Calculated properties

Formula; Space group; Functional; Remark; Result; observed
fcc Pt(100)/cubic GaN(100), lattice match 2; -; r²SCAN+rVV10 with HSE06 band edges; this method failed a lab check: a barrier's change between two metals on one substrate; "φ_Bn 1.07 eV; φ_Bp 1.94 eV"; Pt on GaN: Schottky barrier for electrons = 1.08 eV (film, n-type, I-V), Schottky barrier for holes = 1.4 eV (p-type, chemically cleaned, air-exposed, SXPS)
cubic CdSe(111)A/rhombohedral Bi2Te3(0001) heterostructure; -; r²SCAN+rVV10 with HSE06 band edges; -; "valence band offset of CdSe with respect to Bi2Te3 0.246 eV; conduction band offset of CdSe with respect to Bi2Te3 1.37 eV"; -
Sb2Te2Se on MoTe2; -; r²SCAN+rVV10 with HSE06 band edges; this method failed a lab check: barrier for holes; valence band offset of MoTe2 with respect to Sb2Te2Se 0.0855 eV; -
monolayer WSe2 on a Td-MoTe2 electrode; -; r²SCAN+rVV10 with HSE06 band edges; this method failed a lab check: a barrier's change between two contacts, against spectra; "φ_Bn 1.19 eV; φ_Bp 0.557 eV"; -
orthorhombic Si2CN4(100)/tetragonal Cu2CdSiTe4(110); -; r²SCAN+rVV10; -; "work of separation per unit area 0.445 J/m²; minimum interfacial distance 1.91 Å; potential step due to the interface dipole 0.172 eV"; -
cubic PdCu3(110)/orthorhombic Ca2SiO4(010); -; r²SCAN+rVV10; -; "minimum interfacial distance 1.92 Å; potential step due to the interface dipole 1.90 eV"; -
Pnnm OsSb2(110) on Ia-3 La2O3(110); -; r²SCAN+rVV10; -; "work of separation per unit area 0.939 J/m²; minimum interfacial distance 2.04 Å; potential step due to the interface dipole 1.95 eV"; -
HfSeS/BiOBr bilayer; -; HSE06 with r²SCAN's spin-orbit shift; -; "theoretical band gap E_g of BiOBr 3.08 eV; theoretical band gap E_g of HfSeS 1.41 eV"; -
cubic InP(100)/cubic LaP(100); -; r²SCAN+rVV10; -; "work of separation per unit area 1.51 J/m²; minimum interfacial distance 2.16 Å; potential step due to the interface dipole 2.39 eV"; -
tetragonal MgF2(110)/cubic PbS(110), lattice match 3; -; r²SCAN+rVV10; -; "work of separation per unit area 0.326 J/m²; minimum interfacial distance 2.62 Å; potential step due to the interface dipole 0.565 eV"; -
fcc Ag(110)/tetragonal ZnGeAs2(110); -; r²SCAN+rVV10; this method failed a lab check: work of separation; work of separation per unit area 1.29 J/m²; -
orthorhombic TiSi(001)/cubic TaN(100), lattice match 2; -; r²SCAN+rVV10; -; "work of separation per unit area 2.77 J/m²; minimum interfacial distance 2.09 Å; contact potential difference Φ(TiSi) − Φ(TaN) 0.858 eV"; -
hexagonal Yb3Si5(10-10)/trigonal La2O2S(0001); -; r²SCAN+rVV10; this method failed a lab check: work of separation; work of separation per unit area 1.32 J/m²; -
CdBr2/WTeSe bilayer; -; HSE06 with r²SCAN's spin-orbit shift; -; "theoretical band gap E_g of WTeSe 1.49 eV; theoretical band gap E_g of CdBr2 4.38 eV"; -
Sc0.6Hf0.4O1.46N0.16/4H-SiC; -; r²SCAN with hybrid band edges; "a learned potential made the glass; this method failed a lab check: barrier for electrons"; conduction band offset of Sc0.6Hf0.4O1.46N0.16 with respect to 4H-SiC 0.216 eV; -
cubic Nb3Ge(110)/hexagonal NbN(10-10); -; r²SCAN+rVV10; -; "work of separation per unit area 3.61 J/m²; minimum interfacial distance 1.99 Å; contact potential difference Φ(Nb3Ge) − Φ(NbN) -1.93 eV"; -
interface of Al0.1875Ga0.8125As0.5Sb0.5 with AlSb0.5As0.5, (001) orientation, at the in-plane lattice constant of InP; -; HSE06+SOC; -; "conduction band offset of AlSb0.5As0.5 with respect to Al0.1875Ga0.8125As0.5Sb0.5 0.204 eV; valence band offset of Al0.1875Ga0.8125As0.5Sb0.5 with respect to AlSb0.5As0.5 0.369 eV; theoretical band gap E_g of Al0.1875Ga0.8125As0.5Sb0.5 0.993 eV; theoretical band gap E_g of AlSb0.5As0.5 1.57 eV"; -
rock-salt KI(110)/cubic Sc2O3(110) heterostructure; -; r²SCAN+rVV10 with HSE06 band edges; -; "valence band offset of KI with respect to Sc2O3 0.576 eV; conduction band offset of KI with respect to Sc2O3 -0.398 eV"; -
cubic NaCl(110)/orthorhombic BaSiN2(010); -; r²SCAN+rVV10; -; "work of separation per unit area 0.388 J/m²; minimum interfacial distance 2.66 Å; potential step due to the interface dipole 1.29 eV"; -
δ-NbN(100)/monoclinic Bi2Se3O10(110); -; r²SCAN+rVV10; -; "minimum interfacial distance 2.00 Å; potential step due to the interface dipole -0.215 eV"; -
Fm-3m BaS(100) on P-3m1 CaMg2Sb2(10-11), fit 2; -; r²SCAN+rVV10; -; "work of separation per unit area 0.675 J/m²; minimum interfacial distance 2.49 Å; potential step due to the interface dipole -1.11 eV"; -
W0.25Mo0.75S2/ZrS2 bilayer; -; HSE06 with r²SCAN's spin-orbit shift; -; "theoretical band gap E_g of ZrS2 1.98 eV; theoretical band gap E_g of W0.25Mo0.75S2 2.06 eV"; -
orthorhombic Ga5 Zr3; Cmcm; DFT-r2SCAN; -; "modulus of elasticity in shear 60 GPa; Young's modulus of elasticity 155 GPa"; -
Fm-3m Ag(100) on Fm-3m NbC(100); -; r²SCAN+rVV10; -; "work of separation per unit area 1.54 J/m²; minimum interfacial distance 2.38 Å; contact potential difference Φ(Ag) − Φ(NbC) 0.591 eV"; -